First-principles data

HSE06 ΔSCF predicts that an O atom (bonded to 1 H at 0.96 Å and 1 Si at 1.61 Å with an angle of 121°; 5.3 Å into the amorphous SiO2 from the interface) in a stack of SiO2 on Si0.75Ge0.25(001) strained to Si (remark: atoms' shifts narrowly missed their lab check; one small model of the interface; the alloy is an ordered stand-in) has a core-level O 1s binding-energy shift (relative to the mean line inside the amorphous SiO2) of -0.17 eV.